{"formula": "BaScHg2Al2", "sg": "P-3m1, trigonal", "xc": "PBEsol", "remark": "without LO-TO splitting", "highest Γ-point phonon frequency [1/cm]": 276}
{"formula": "ZnRhF6", "sg": "R-3, rhombohedral", "xc": "PBEsol", "remark": "without LO-TO splitting", "highest Γ-point phonon frequency [1/cm]": 598}